{"compound": "Ca3SbBO3", "space_group": "P63/mmc, no. 194", "method": "r2SCAN", "electron eff. mass (ab plane) [m0]": 0.59, "electron mass parallel to the c-axis [m0]": 1.9}
{"compound": "YScNiRu intermetallic", "space_group": "P4mm, no. 99", "method": "r2SCAN", "unscreened Drude plasma energy [eV]": 3.66, "lowest unscreened intraband plasma energy over electric-field directions [eV]": 3.08, "lowest plasmon frequency [eV]": 11.55, "plasmonic quality factor −ε1/ε2 at 633 nm": 0.22, "total solar absorptance of an opaque surface [%]": 41, "T_vis of a 10 nm film [%]": 35}
{"compound": "Sr2InTaO6", "space_group": "P21/c", "method": "r2SCAN", "average Sr Bader charge [e]": 1.63, "average In Bader charge [e]": 1.99, "average Ta Bader charge [e]": 3.00, "average O Bader charge [e]": -1.37}
{"compound": "Y3Al3Sn2 intermetallic", "space_group": "Cmcm, no. 63", "method": "r2SCAN", "product of resistivity and electron mean free path along the least favourable axis [×10⁻¹⁶ Ω m²]": 40.5}